When W₃ZrSi₂ (space group No. 42) (in the unit cell of ZrTa₃Si₂) is calculated with AM05, the density of states within about 0.2 eV of the Fermi level is 0.834 states/eV per atom.

When ZrGeO₄ (space group No. 88) (under biaxial strain of -1.5% in the (001) plane, other dimensions fixed) is calculated with TM, the electron effective mass is 1.08 m_e.

We ran LDA on CuO₂ (space group No. 141) and found that its density of states within about 0.2 eV of the Fermi level is 1.074 states/eV per atom and its energy relative to the Cmcm structure is 126.6 meV/atom.

We ran PBEsol on Al₃Ga₂InAs₆ (space group No. 146) and found that its elastic constant C33 is 141.1 GPa, its elastic constant C44 is 29.82 GPa, its Poisson's ratio (Hill average) is 0.271, its Vickers hardness (empirical estimate) is 5.559 GPa, its longitudinal speed of sound in a polycrystal is 5.050 km/s and its transverse speed of sound in a polycrystal is 2.830 km/s.